DFT results

ordered Hf0.75Zr0.25Si (Pm) by r2SCAN meta-GGA => absorption of a small sphere in water (400 to 700 nm) 14 μm²/μm³, absorption of a small sphere in water (700 to 1350 nm) 4.8 μm²/μm³
HfZr5Al3 (P63/mcm) by r2SCAN meta-GGA => absorption of a small sphere in water (400 to 700 nm) 12 μm²/μm³, absorption of a small sphere in water (700 to 1350 nm) 5.1 μm²/μm³
NbNi8RhAl2 (P4/mmm) by r2SCAN meta-GGA => absorption of a small sphere in water (400 to 700 nm) 12 μm²/μm³, absorption of a small sphere in water (700 to 1350 nm) 2.4 μm²/μm³
TaRu3 (Pm-3m) by r2SCAN meta-GGA => absorption of a small sphere in water (400 to 700 nm) 8.9 μm²/μm³, absorption of a small sphere in water (700 to 1350 nm) 3.3 μm²/μm³
Ti5Ir6Zn (Immm) by r2SCAN meta-GGA => absorption of a small sphere in water (400 to 700 nm) 8.5 μm²/μm³, absorption of a small sphere in water (700 to 1350 nm) 3.7 μm²/μm³
Ba2IrO4 (I4/mmm) by r2SCAN meta-GGA => absorption of a small sphere in water (400 to 700 nm) 6.2 μm²/μm³, absorption of a small sphere in water (700 to 1350 nm) 14 μm²/μm³
Y3Pd2Ga4 (C2/m) by r2SCAN meta-GGA => absorption of a small sphere in water (400 to 700 nm) 23 μm²/μm³, absorption of a small sphere in water (700 to 1350 nm) 5.5 μm²/μm³
ScPtCu (Cmcm) by r2SCAN meta-GGA => absorption of a small sphere in water (400 to 700 nm) 14 μm²/μm³, absorption of a small sphere in water (700 to 1350 nm) 6.9 μm²/μm³